{"formula": "3-atom Co nanocluster on the CH₃-capped Si(111) surface, one CH₃ per top Si atom", "case": "lowest form found, unreacted with the surface", "xc": "r²SCAN+rVV10", "remark": "this method missed its lab check; may include a change of the surface itself; an atom lies within the surface; the lowest form lies wholly beneath the top layer; the flat form isn't level; the reference is hcp Co, though this method puts fcc lower", "E/atom above the bulk metal [eV]": 1.25}